Calculated properties

ordered Sn1.5Si0.5GeN4 (space group Pm, monoclinic)
functional: DFT (PBEsol)
mass per unit volume: 5.489 g/cm³
mean nearest-neighbor separation: 1.866 angstrom
cell parameter a: 8.235 angstrom
b-axis lattice constant: 3.209 angstrom
lattice parameter c: 8.305 angstrom
interaxial angle β in the conventional cell: 117.8 °

KTaO3 (space group R-3)
functional: DFT (r2SCAN)
mass per unit volume: 5.825 g/cm³
mean nearest-neighbor separation: 2.080 angstrom
cell parameter a: 5.451 angstrom
lattice parameter c: 17.82 angstrom
average nearest-neighbor distance around K (CN = 6): 2.727 angstrom
experimental value: KTaO3 (cubic perovskite, Pm-3m): density 7.022 g/cm³ (calculated from crystal structure)

Al4C (space group R-3m, rhombohedral)
functional: DFT (PBE)
mass per unit volume: 2.008 g/cm³
mean nearest-neighbor separation: 2.103 angstrom
cell parameter a: 7.597 angstrom
lattice parameter c: 17.86 angstrom
⟨dNN⟩ for Al: 2.294 angstrom

ordered MgSn0.5Ge0.5N2 (space group Pc, monoclinic)
functional: DFT (PBE)
mass per unit volume: 4.664 g/cm³
mean nearest-neighbor separation: 1.983 angstrom
cell parameter a: 5.382 angstrom
b-axis lattice constant: 6.819 angstrom
lattice parameter c: 5.743 angstrom
interaxial angle β in the conventional cell: 90.02 °

ordered Cs0.5Rb0.5Cl (space group P4/mmm, tetragonal)
functional: DFT (PBEsol)
mass per unit volume: 3.776 g/cm³
mean nearest-neighbor separation: 3.457 angstrom
average nearest-neighbor distance around Rb (CN = 8): 3.457 angstrom
average nearest-neighbor distance around Cs (CN = 8): 3.457 angstrom

ordered GaP0.5Sb0.5 (space group I-42d, tetragonal)
functional: DFT (PBEsol)
mass per unit volume: 5.077 g/cm³
mean nearest-neighbor separation: 2.438 angstrom
cell parameter a: 5.778 angstrom
lattice parameter c: 11.45 angstrom
average nearest-neighbor distance around Sb (CN = 4): 2.627 angstrom

As2FeAlO6 (space group R3m, rhombohedral)
functional: DFT (PBE)
mass per unit volume: 4.292 g/cm³
mean nearest-neighbor separation: 1.862 angstrom
cell parameter a: 5.491 angstrom
lattice parameter c: 14.61 angstrom
average nearest-neighbor distance around As (CN = 6): 2.396 angstrom

NbSb2O7F (space group Cmmm, orthorhombic)
functional: DFT (PBE)
mass per unit volume: 5.664 g/cm³
mean nearest-neighbor separation: 1.986 angstrom
cell parameter a: 6.429 angstrom
b-axis lattice constant: 11.10 angstrom
lattice parameter c: 3.840 angstrom
average nearest-neighbor distance around Sb (CN = 6): 2.044 angstrom